{"formula": "W", "sg": "Im-3m, #229", "case": "randomly distributed substitutional Hf on W sites, concentration of 12.0 per 100 host sites", "xc": "DFT (PBEsol)", "ρ_calc [g cm⁻³]": 19.0, "volume dilatation referred to a perfect lattice of as many sites (uncertain by no less than 0.5 percentage points) [%]": 2.8}
{"formula": "adsorbate-free InP(110)", "case": "neutral Se atom on P's site, 1.47 nm² slab cell", "xc": "r2SCAN+rVV10", "mean Se–host bond length ⟨d⟩ at a site in the outermost atomic layer [Å]": 2.68, "avg. Se-host bond length (Se in atomic layer 2) [Å]": 2.72, "mean Se–host bond distance with Se in the 3rd atomic layer [Å]": 2.74, "mean length of the Se atom's bonds to the host in the fourth atomic layer [Å]": 2.72, "average bond length between a Se atom in the sixth atomic layer and its host neighbors [Å]": 2.71}
{"formula": "diffusion of the Cu self-interstitial along the coincidence interface of Al-terminated θ-CuAl2(001) with N-terminated WC-type TaN(0001)", "case": "3:15 heterointerface supercell, azimuthal angle 15°, misfit strain of 0.1% and -3.7% accommodated in TaN", "xc": "RPBE", "remark": "the same calculation in r2SCAN missed its lab check; an idealized interface", "segregation energy relative to the same defect in bulk CuAl2 (negative = favourable) [eV]": -1.14}
{"formula": "aqueous cleavage of the Si-C bond of Si(OH)3-CH2F (a cluster model of a low-k film, as made or after a plasma) by F⁻", "case": "extra explicit waters: 3, etchant: 1 M, mechanism: associative", "xc": "DLPNO-CCSD(T)/CBS//B3LYP-D4 plus ωB97M-V/SMD solvation", "remark": "this method missed its lab check", "Gibbs free energy of activation ΔG‡ at 25 °C for the greatest climb from the reactants or any previously reached minimum [kJ/mol]": 127.2, "log10 of the per-bond transition state theory rate in s⁻¹ at 25 °C in 1 M etchant": -9.5}
{"formula": "TaN", "sg": "Fm-3m, #225", "case": "unsupported (100) film with a thickness of 1.32 nm, made, 6-atomic-layer-thick film", "xc": "PBEsol + non-self-consistent spin-orbit coupling on rescaled r2SCAN geometries", "electronic density of states at the Fermi energy, N(EF) [states/(eV atom)]": 0.353}
{"formula": "monoclinic ZrO2", "case": "nickel substituting for zirconium (NiZr)", "xc": "hybrid DFT (HSE06)", "remark": "less sure for a partly filled d or f shell; a charge may not be stable; the host's gap may be too narrow; this method missed its lab check", "(3−/2−) defect level below the bottom of the conduction band [eV]": 0.11}
{"formula": "regular Si-Si bond + F, near the SiO2/Si0.75Ge0.25(001) interface (Si0.75Ge0.25 strained to Si)", "case": "distance from interface 1 into the Si0.75Ge0.25: 1.6 Å", "xc": "DFT (r2SCAN)", "remark": "one site in one model; its depth differs with its charge; not checked against measurements", "binding energy of F relative to a free F atom (positive if bound), charge state 0 before and after binding [eV]": 3.67, "BE w.r.t. free F atom (positive = bound, EF at Si0.75Ge0.25 CB edge) [eV]": 4.11}
{"formula": "gas-phase dissociation CoCp(C2Me2)(CO) → CoCp(C2Me2) + CO", "case": "C2Me2: 2-butyne", "xc": "PBE0-D3(BJ)//ωB97X-D3(BJ)", "remark": "not checked against measurements; the double hybrid and the other functionals disagree; a ground state's spin is unsure", "0 K bond dissociation energy [eV]": 0.80}